Computed values

1. Mo3V2Ta3(010) surface (space group Immm), 9.0 Å thick film: r²SCAN electronic density of states near the Fermi level (within about 0.2 eV) 0.878 states/eV per atom
2. NbTaHf2Ge2 (space group Immm): HSE03 electronic density of states near the Fermi level (within about 0.2 eV) 0.364 states/eV per atom